{"formula": "K2TiO2(O2)", "sg": "C2/c, no. 15", "xc": "r2SCAN", "bulk modulus B [GPa]": 56}
{"formula": "CaGd3Tb4N8", "sg": "R-3m, no. 166", "xc": "r2SCAN", "remark": "4f moments left out; the magnetic order is undecided", "net magnetic moment μ [μB/atom]": 1.25}
{"formula": "ZnSc3GaAl2O10", "sg": "Cm, no. 8", "xc": "r2SCAN", "shear modulus μ [GPa]": 87, "modulus of elasticity in tension [GPa]": 225}
{"formula": "Ni10Co5O16", "sg": "R-3m, no. 166", "xc": "r2SCAN+U", "mean atomic volume [Å³ per atom]": 9.4}
{"formula": "Ba3GeO", "sg": "P42/nmc", "xc": "r2SCAN+rVV10", "ΔH_f [eV per atom]": -1.56}
{"formula": "Zn2In3Sn2N7", "sg": "P3, no. 143", "case": "oxygen substitutional on nitrogen", "xc": "the study of a defect (r2SCAN+rVV10, against HSE06's band edges)", "defect formation energy for a midgap Fermi level, minimized over the allowed atomic chemical potentials [eV]": -1.64}
{"formula": "TbYSb2", "sg": "P-3m1, no. 164", "case": "(10-12) face", "xc": "r2SCAN+rVV10", "work function [eV]": 3.89}
{"formula": "LiIr2Si", "sg": "Fm-3m, no. 225", "xc": "BEEF-vdW", "net magnetic moment μ [μB/atom]": 0.00}
{"formula": "ScGeTe3", "sg": "R-3, no. 148", "case": "(0001) face", "xc": "r2SCAN+rVV10", "surface energy γ [J/m²]": 0.14}
{"formula": "Ac2GaAlO6", "sg": "P4/mmm, no. 123", "xc": "r2SCAN", "net magnetic moment μ [μB/atom]": 0.00}
{"formula": "KAuO", "sg": "I4/mmm, no. 139", "xc": "r2SCAN", "bulk modulus B [GPa]": 35}
{"formula": "NaAlGe2P4", "sg": "I-4, no. 82", "xc": "r2SCAN", "density ρ [g/cc]": 3.04, "E_compound − E_competing phases [meV/atom]": 170, "atomization energy per atom [eV per atom]": 3.45}
{"formula": "Hg8GaGe2AsTe16", "sg": "P-4, no. 81", "xc": "r2SCAN+rVV10", "density ρ [g/cc]": 7.19, "E_compound − E_competing phases [meV/atom]": 27, "atomization energy per atom [eV per atom]": 2.27}
{"formula": "VW", "sg": "Fd-3m, no. 227", "xc": "r2SCAN", "ΔH_f [eV per atom]": -0.08}
{"formula": "hexagonal Gd2O3", "sg": "P-3m1, no. 164", "case": "face: (0 0 1)", "xc": "a learned potential, on slabs that it relaxed and DFT didn't", "average surface energy of the equilibrium crystal shape from slabs relaxed with a machine-learned potential rather than DFT [J/m²]": 1.16, "area fraction of the dominant facet family in the Wulff shape (MLIP-relaxed slabs, no DFT relaxation) [%]": 59, "flatness of the Wulff construction from slabs optimized with a machine-learned interatomic potential and not with DFT": 1.13, "equilibrium crystal shape (ECS) elongation from MLFF-relaxed slabs without DFT relaxation": 1, "Wulff shape sphericity (MLIP-relaxed slabs, no DFT relaxation)": 0.90, "Wulff area fraction of {001} from slabs relaxed with a machine-learned potential and not with DFT [%]": 20}
{"formula": "BaIr2P2", "sg": "P3221, no. 154", "case": "(10-12) face", "xc": "r2SCAN", "work function [eV]": 4.01}